r²SCAN+rVV10 run on bare Al(111), reaction Br* + H* → HBr (ligand's removal by adsorbed hydrogen; following HBr → Br* + H*), 1.10 nm² cell finished: TS distance between the H and Br atoms that become bonded = 1.63 Å, d(H–Al) at the TS (bond cleaved) = 2.33 Å, d(Br–Al) at the TS (bond cleaved) = 4.11 Å, lower bound on the size of the imaginary frequency along the reaction coordinate at the TS = 358 cm-1